With r²SCAN+rVV10, we obtain for ZrB2(0001) (P6/mmm) on Hf(0001) (P6_3/mmc) a separation work of 8.60 J m-2, a minimum atom–atom distance between film and substrate of 2.50 angstrom and a contact potential difference Φ(ZrB2) − Φ(Hf) of 1.55 eV.
Calculations on Ti(0001) (P6_3/mmc) on BaSnO3(100) (Pm-3m), lattice match 2 with r²SCAN+rVV10 (remark: this method failed a lab check: work of separation) yield a separation work of 4.97 J m-2.
Calculations on P63/mmc MoS2(0001) on Fm-3m Li2O(111) with r²SCAN+rVV10 yield a separation work of 0.423 J m-2, a minimum atom–atom distance between film and substrate of 2.62 angstrom and an interfacial dipole shift of 0.766 eV.
With r²SCAN+rVV10, we obtain for KCl(100) (Fm-3m) on LiH(100) (Fm-3m) a separation work of 0.228 J m-2, a minimum atom–atom distance between film and substrate of 2.53 angstrom and an interfacial dipole shift of -0.503 eV.
Calculations on ZnF2(110) (P4_2/mnm) on ZnO(10-10) (P6_3mc) with r²SCAN+rVV10 yield a separation work of 1.18 J m-2, a minimum atom–atom distance between film and substrate of 1.94 angstrom and an interfacial dipole shift of 1.31 eV.
With r²SCAN+rVV10, we obtain for Fm-3m LiCl(100) on Pcca BiGaO3(100) a separation work of 0.540 J m-2, a minimum atom–atom distance between film and substrate of 1.94 angstrom and an interfacial dipole shift of 0.835 eV.
Calculations on double-layer InSb2S4Cl with r²SCAN+rVV10 yield an interfacial work of separation of 0.402 J m-2, a ks of 17.9 GPa/nm and a van der Waals gap (nucleus to nucleus) of 1.75 angstrom.
With r²SCAN+rVV10, we obtain for NiSb2(010) (Pnnm) on Ge(111) (Fd-3m), lattice match 4 (remark: this method failed a lab check: work of separation) a separation work of 1.43 J m-2.
With r²SCAN+rVV10, we obtain for Pnma GeSe(100) on I4/mmm K2HgO2(001) a separation work of 0.250 J m-2, a minimum atom–atom distance between film and substrate of 3.38 angstrom and an interfacial dipole shift of 0.941 eV.
With r²SCAN+rVV10, we obtain for CaF2(110) (Fm-3m) on AlInN2(100) (Pmc2_1) [wurtzite (11-20)] a separation work of 1.21 J m-2, a minimum atom–atom distance between film and substrate of 1.75 angstrom and an interfacial dipole shift of -2.35 eV.
With r²SCAN+rVV10, we obtain for ScN(100) (Fm-3m) on YN(100) (Fm-3m) a separation work of 0.685 J m-2, a minimum atom–atom distance between film and substrate of 2.49 angstrom and an interfacial dipole shift of 0.192 eV.
Calculations on Ta(110) on BeO(11−20) (wurtzite structure) with r²SCAN+rVV10 (remark: this method failed a lab check: a work of adhesion's change between two substrates) yield an ideal work of separation (W_sep) of 1.34 J m-2, a work of adhesion (lesser of the work of separation and twice the metal surface energy) of 1.34 J m-2 and a wetting angle of 122 degrees.
With r²SCAN+rVV10, we obtain for SrNbO3(010) (Pnma) on Pb(100) (Fm-3m) a separation work of 0.994 J m-2, a minimum atom–atom distance between film and substrate of 3.41 angstrom and a contact potential difference Φ(SrNbO3) − Φ(Pb) of -1.58 eV.
Calculations on SrF2(110) (Fm-3m) on La2TiO5(100) (Pnma) with r²SCAN+rVV10 yield a separation work of 1.26 J m-2, a minimum atom–atom distance between film and substrate of 2.37 angstrom and an interfacial dipole shift of -0.508 eV.
With r²SCAN+rVV10, we obtain for Nb(110) bonded to YTaO4(010) (remark: this method failed a lab check: a work of adhesion's change between two substrates) an ideal work of separation (W_sep) of 1.62 J m-2, a work of adhesion (lesser of the work of separation and twice the metal surface energy) of 1.62 J m-2 and a wetting angle of 110 degrees.
Calculations on LaOBr(001) (P4/nmm) on GeTe(11-20) (R3m) with r²SCAN+rVV10 yield a separation work of 0.300 J m-2, a minimum atom–atom distance between film and substrate of 3.46 angstrom and an interfacial dipole shift of 0.0240 eV.
Calculations on Sn(110) (I4_1/amd) on MgI2(0001) (P-3m1) with r²SCAN+rVV10 (remark: this method failed a lab check: work of separation) yield a separation work of 0.208 J m-2.
With r²SCAN+rVV10, we obtain for La2Si2O7(011) (P2_1/c) on LaAlO3(110) (Pm-3m) a separation work of 1.22 J m-2, a minimum atom–atom distance between film and substrate of 1.87 angstrom and an interfacial dipole shift of -3.42 eV.
With r²SCAN+rVV10, we obtain for Sc2C(10-10) (P-3m1) on CaO(100) (Fm-3m), lattice match 2 (remark: this method failed a lab check: work of separation) a separation work of 1.61 J m-2.
With r²SCAN+rVV10, we obtain for Fm-3m MgO(100) on Fm-3m GeTe(100), fit 2 a separation work of 0.403 J m-2, a minimum atom–atom distance between film and substrate of 3.19 angstrom and an interfacial dipole shift of -0.193 eV.
Calculations on ZrTe3(001) (P2_1/m) on Al2O3(0001) (R-3c) with r²SCAN+rVV10 (remark: this method failed a lab check: work of separation) yield a separation work of 0.463 J m-2.
With r²SCAN+rVV10, we obtain for NaCl(100) (Fm-3m) on BaTe3(001) (P-42_1m) a separation work of 0.145 J m-2, a minimum atom–atom distance between film and substrate of 3.25 angstrom and an interfacial dipole shift of -0.0734 eV.
Calculations on Fd-3m TiW(110) [bcc (110)] on Pnma Ir2Si(010) with r²SCAN+rVV10 yield a separation work of 6.01 J m-2, a minimum atom–atom distance between film and substrate of 2.47 angstrom and a contact potential difference Φ(TiW) − Φ(Ir2Si) of -0.508 eV.
With r²SCAN+rVV10, we obtain for Fm-3m ZrC(100) on P63/mmc PdTe(10-10) a separation work of 0.862 J m-2, a minimum atom–atom distance between film and substrate of 2.24 angstrom and a contact potential difference Φ(ZrC) − Φ(PdTe) of -1.09 eV.